Compound	Space group	Case	Method	Remark	Result
one Ta atom on free-standing monolayer 1H-MoTe2 with one Te vacancy in the upper face	-	-	rev-vdW-DF2 on r2SCAN+rVV10 geometries	the same calculation in r2SCAN+rVV10 missed its lab check	maximum binding energy over all sites, relative to the free atom (positive = bound) 7.10 eV; ETS − E_free atom for penetration through the sheet -4.82 eV; energy at the global minimum site vs. adatom on the pristine sheet -4.88 eV; transition-state energy for passing through the sheet, relative to an adatom on the pristine sheet -2.59 eV
SiH2OC(CH3)(CHC(CH3)(O))(ads) → SiHOC(CH3)(CHC(CH3)(O))(ads) + H(ads) on Ru(0001)	-	-	harmonic transition-state theory on optB88-vdW//rev-vdW-DF2	the same calculation in rev-vdW-DF2 missed its lab check on barriers	log10 of the rate constant of the forward reaction in s⁻¹ at 200 °C 13.0; log10 of the rate constant of the forward reaction in s⁻¹ at 300 °C 13.1; log10 of the rate constant of the forward reaction in s⁻¹ at 400 °C 13.1; 300 °C reverse rate constant per site at unit coverages, log10(k/s⁻¹) 12.0
amorphous In-Ga mixed oxide with a molar In-to-Ga ratio of 1:2	-	O vacancy holding one H (charge 0; as H on metal; the missing O was bonded to 2 In and 1 Ga; nearest metals In at 1.8 Å, Ga at 1.9 Å, In at 2.4 Å, Ga at 3.2 Å and Ga at 3.3 Å)	HSE06 on r2SCAN geometries	not checked against measurements; a learned potential made the glass; it may ionize in a larger cell; this form is never the stable one in HSE06	overall ESR hyperfine broadening from In, Ga and H nuclei (standard deviation σ) 166.4 mT; standard deviation of the complete electron paramagnetic resonance line shape from hyperfine coupling to all indium, gallium and hydrogen nuclei but the single largest contributor 124.1 mT; PR_spin (fraction of cell, ≈180 atoms) 0.039
WSi2	I4/mmm	free-standing 0.46 nm diameter [100] nanowire, 4 atoms per repeat, as W2Si2	RPBE on rescaled r2SCAN geometries	not checked against measurements; the relaxation wasn't fully converged	energy per atom relative to the bulk crystal at 0 K (excess atoms referenced to W metal) 1.796 eV per atom; nominal-area surface energy γ (0 K, excess atoms at the chemical potential of bulk W metal) 2.42 J m-2
silicon carbide	F-43m	Si-site Sb at the (111) ISF, defect charge of +1	PBEsol on rescaled r2SCAN geometries (VASP)	not checked against measurements; uncertain by about 0.01 eV from the potential step across the fault	dopant segregation energy at the site closest to the fault plane, taken from the side of the polar fault with the lower dopant energy, negative values meaning segregation is favored 0.105 eV; minimum segregation energy over sites near the planar fault, for the side of the polar fault on which the defect has the lower energy, negative if bound to the fault 0.031 eV
single W atom on free-standing graphene with a V_C monovacancy, 4% biaxial tensile strain	-	-	rev-vdW-DF2 on r2SCAN+rVV10 geometries	not checked against measurements; leaving the opening costs more	trans-sheet penetration energy barrier measured from the as-landed position 2.71 eV
reaction Rh(CH2CHCHCH)(Cp)* → Rh(Cp)* + CH2CHCHCH* on Rh(111)	-	-	r2SCAN+rVV10//rev-vdW-DF2	the same calculation in rev-vdW-DF2 missed its lab check; the slab's lower magnetic state isn't used	activation energy from the adsorbed reactant 0.16 eV
w-ZnO:Mg with Mg at 66.7% of cation sites	-	(0001) film, equibiaxial strain +1%, one SQS realization, cell contents Mg32Zn16O48	r2SCAN+rVV10	-	calculated density 3.802 g cm⁻³; effective polar optical phonon frequency in the plane normal to c 480 cm⁻¹; effective frequency of polar phonons polarised along c 413 cm⁻¹
initially bare Cu(110), after adsorbing 16.7 O per nm²	-	reaction H2O(g) → O(surface) + H2(g), 0.72 nm² cell	rev-vdW-DF2//r2SCAN+rVV10	r2SCAN+rVV10 missed its lab check; a rebuilt layer, which a real surface needn't reach; r2SCAN+rVV10's magnetism here may be an artefact	average ΔE of reaction over the coverage range from zero to the present coverage 0.93 eV
bare a-InGaZnO4	-	C atom (in C2H6N; bonded to 3 H and N; one of 2 alike) of reacted Ti(NMe2)4 (split into C6H18N3Ti (on O and Zn) and C2H6N (on Ga)), adsorbed at a surface density of 0.86 × 10¹⁴ per cm²	r2SCAN+rVV10	one small patch, and a learned potential made the glass; other products may be lower	d_min(C–H) 1.09 Å; largest bonded C–H distance 1.10 Å; bond length d(C-N) 1.45 Å; height above the topmost non-hydrogen atom of the adsorbate-free surface 0.1 Å
gas-phase silylation Co(tmeda)Cl2 + SiH4 → Co(tmeda)(SiH3)Cl + HCl	-	tmeda: tetramethylethylenediamine	transition-state theory with Eckart tunneling on ωB97M-V//ωB97X-D3(BJ)	not checked against measurements	log10 of the per-collision reaction probability at 100 °C in the high-pressure limit -26.8; log10 of the per-collision reaction probability at 200 °C in the high-pressure limit -22.0; log10 of the per-collision reaction probability at 300 °C in the high-pressure limit -18.8; log10 of the per-collision reaction probability at 400 °C in the high-pressure limit -16.5
attack by H2O2, with retention of its O–O bond, that ruptures the Si–O bond of a Si(OH)3-OSi(OH)3 cluster representing SiO2 in aqueous medium	-	3 extra explicit H2O, [etchant] = 1 M, associative pathway	ωB97M-V/SMD//B3LYP-D4	this method missed its lab check	E_elec(RC) rel. to isolated reactants -59.8 kJ/mol; electronic energy of the first saddle point (Si–O bond making with H transfer) relative to the separated-reactant asymptote 6.8 kJ/mol; electronic energy of INT1 (adduct) relative to the isolated reactants -12.5 kJ/mol; electronic energy of the hydrogen-transfer transition state (TS2) referenced to the infinitely separated reactants 9.8 kJ/mol; Eel(INT2, adduct) − Eel(separated reactants) 5.7 kJ/mol; relative electronic energy of TS3 (Si-O scission, separated reactants set to zero) 9.9 kJ/mol
PZT 50/50	R3m	Hf on the Ti site (Hf_Ti), optimal growth conditions for doping, Hf at -9.21 eV and Ti at -8.05 eV on a chemical-potential scale where the pure elements are 0	r2SCAN with HSE06 band edges	not checked against measurements	defect formation energy of the +2 charge state for EF at the valence band edge 0.51 eV; defect formation energy of the +1 charge state for EF at the valence band edge -0.15 eV; defect formation energy of the 0 charge state for EF at the valence band edge 0.06 eV; defect formation energy with EF halfway between the VBM and CBM 0.06 eV
alpha-quartz silica	P3_221	C on the Si site paired with the H interstitial (C_Si–H_i), charge 0, spin 1/2, about C1 symmetry, nucleus: O with 1 C at 1.38 Å and 1 Si at 1.65 Å, 1.38 Å from the atom with the most spin	r2SCAN on HSE06 geometries	this charge is never the stable one	electric quadrupole interaction constant eQV_zz/h of O-17 -8.98 MHz; atomic spin population (Voronoi partitioning) 0.081 electrons
oxygen interstitial (O_i) in a-In-Ga-Zn-O with In:Ga:Zn = 1:1:2	-	at a site where it rests at charge 0 as a peroxide ion, with O bonded to In at 2.17 Å, Zn at 2.25 Å, In at 2.31 Å, and O bonded to Zn at 1.95 Å, In at 2.12 Å	HSE06 (relaxed in HSE06)	a learned potential made the glass; not checked against measurements, and a related check on crystals missed; the RPA puts such levels lower in energy; one site in one model	transition level ε(0/2−) measured down from the CBM 1.22 eV
bare TiN(100) slab	-	reaction ZrCl4 → ZrCl3* + Cl*, surface cell area 1.16 nm²	r2SCAN+rVV10	this method missed its lab check on barriers	ETS − EIS, with the adsorbed state as initial state (IS) 1.49 eV; apparent barrier (transition state vs. separated reactants) -2.37 eV
O at an interstitial site in amorphous In-Zn oxide (In:Zn = 1:2 at. ratio)	-	at a site where it rests at charge 0 as a peroxide ion, with O bonded to Zn at 1.94 Å, In at 2.29 Å, In at 2.55 Å, and O bonded to Zn at 1.99 Å, In at 2.18 Å	HSE06	a learned potential made the glass; not checked against measurements, and a related check on crystals missed; the RPA puts such levels lower in energy; one site in one model	transition level ε(0/2−) measured down from the CBM 1.14 eV
amorphous In-Ga-Zn-O (In:Ga:Zn = 2:1:2)	-	In atom (bonded to 5 O at 2.09 to 2.18 Å) (the lower in coupling of 2 such), non-defective cell, melt-quench realization 3	r2SCAN with semicore states	such values missed their lab check, which had only other elements; a learned potential made the glass	¹¹⁵In nuclear quadrupole coupling constant (C_Q) 198 MHz
one Pd atom on free-standing monolayer 1H-MoS2 with one Mo vacancy	-	-	HSE06+rVV10 on r2SCAN+rVV10 geometries	the same calculation in r2SCAN+rVV10 missed its lab check	maximum binding energy over all sites, relative to the free atom (positive = bound) 6.71 eV; ETS − E_free atom for penetration through the sheet -6.02 eV; energy at the global minimum site vs. adatom on the pristine sheet -4.55 eV; transition-state energy for passing through the sheet, relative to an adatom on the pristine sheet -3.86 eV
amorphous In-Ga-Zn oxide (In:Ga:Zn = 3:1:2)	-	In atom (bonded to 5 O; to 6 O without the defect; 2.45 Å from the defect) at an O vacancy (charge 0; the missing O was bonded to 2 In and 1 Ga; nearest metals Ga at 1.5 Å, In at 1.8 Å, In at 2.5 Å, Ga at 3.4 Å and Zn at 3.5 Å)	HSE06 on r2SCAN geometries	such values missed their lab check, which had only other elements; a learned potential made the glass	¹¹⁵In nuclear quadrupole coupling constant (C_Q) -233 MHz
ordered Hf0.5Zr0.5O2	Cmmm	C interstitial (C_i)	DD-RSH-CAM	-	d_min(C–O), q = +4 1.39 Å; d_min(C–O), q = 0 1.26 Å; d_min(C–O), q = -2 1.51 Å
decomposition of adsorbed SiH3N(C(CH3)(NCH3))(CH3) to adsorbed SiH2N(C(CH3)(NCH3))(CH3) and adsorbed H over the Ni/Si-terminated (111) surface of NiSi	-	-	optB88-vdW//rev-vdW-DF2	the same calculation in rev-vdW-DF2 missed its lab check; the barrier may be too low, as DFT didn't follow the whole path; it probably has a faster way to split	activation energy from the adsorbed reactant 0.12 eV; apparent activation energy relative to the gas-phase reactant -2.17 eV
amorphous HfO2 layer contacted on both sides by W(110)	-	O atom (bonded to 2 Hf at 1.88 to 2.03 Å with an angle of 114°; 3.6 Å into the amorphous HfO2 from the electrode's outer plane) in a stack	PBEsol ΔSCF on r2SCAN geometries	atoms' shifts narrowly missed their lab check; one small model of the interface; the stack has a lower, rebuilt form; the shift's zero is unsure by a few tenths of an eV	core-level shift (CLS) of O 1s from its mean binding energy in amorphous HfO2 between 3 and 5.5 Å from the metal -0.28 eV; O 1s binding energy shift due to initial-state effects, relative to the mean over O atoms in the amorphous HfO2 lying 3 to 5.5 Å from the metal -0.37 eV; screening contribution to the O 1s binding energy shift relative to the average at 3–5.5 Å from the metal in amorphous HfO2 0.09 eV
Mn substituting for Al at the (211) twin boundary in θ-CuAl2	-	1.36 solutes per nm² of boundary	r2SCAN	not checked against measurements; may include another fault beside the boundary	ΔE_seg, most stable site, referenced to the like site in bulk CuAl2 (negative for binding) -0.42 eV
the Σ3 (10-10) twin boundary in corundum Al2O3	-	-	r2SCAN	not checked against measurements	work of separation into two free surfaces 4.50 J m-2
gas-phase dissociation AlMeCl → AlCl + CH3	-	-	CCSD(T)//ωB97X-D3(BJ)	not checked against measurements	0 K bond dissociation energy 1.42 eV
BN	F-43m	Be on B's site, charge -1, no free-carrier scattering	PBEsol (partly with r2SCAN force constants) + T-matrix and Boltzmann transport	the same calculation in r2SCAN missed its lab check on dopants that give free carriers; the defect's scattering is probably a little low	critical defect density nc for a 10% loss of lattice thermal conductivity (LTC) at 300 K 6.3e+19 cm⁻³; critical defect density nc for a 50% loss of lattice thermal conductivity (LTC) at 300 K 9.8e+20 cm⁻³
t-Hf0.5Zr0.5O2:Sc (P42/nmc) with 12.5% Sc on the cation sublattice and 3.12% charge-compensating V_O on the O sublattice	-	polar-phase (001) in-plane lattice, ε∥ = -2%, this phase in its lowest-energy epitaxial orientation, single quasirandom Hf14Zr14Sc4O62 supercell	HSE06 on r2SCAN+rVV10 geometries	not checked against measurements	theoretical E_gap (counting any defect levels) 5.70 eV
pair of neutral Cr and Os atoms in vacuum	-	head-on approach along the lowest potential curve found, at the stated c.m. energy	scalar-relativistic CCSD(T)	not checked against measurements	closest-approach distance at 300 eV 0.844 Å; closest-approach distance at 1000 eV 0.636 Å; closest-approach distance at 3000 eV 0.4586 Å
trigonal Te	P3121	interstitial Ru	r2SCAN+rVV10	this charge state isn't settled	d_min(Ru–Te), q = 0 2.53 Å
titanium disilicide	Cmcm	suspended (110)-oriented film, 0.46 nm in thickness,, atomic layers: 8, termination: Si on both faces, as-cut spacing to next Si layer: 0.40 Å	PBEsol on rescaled r2SCAN geometries	this method missed its lab check on elements' work functions	work function 4.91 eV
Mo(110)-(2×1) with 0.5 ML of O in threefold hollow sites	-	C atom (bonded to 3 H and C) of intact adsorbed EtSH, adsorbed at a surface density of 0.89 × 10¹⁴ per cm²	r2SCAN ΔSCF on r2SCAN+rVV10 geometries	not checked against measurements; at best metastable, as a reacted form is lower; the hole is probably overscreened in this small cell	core-level C 1s binding-energy shift (relative to C bonded to 3 H and C in gaseous EtSH, after adding the adsorbate-free surface's work function) -0.40 eV; final-state (screening) part of the C 1s shift (relative to C bonded to 3 H and C in gaseous EtSH, after adding the adsorbate-free surface's work function) -1.73 eV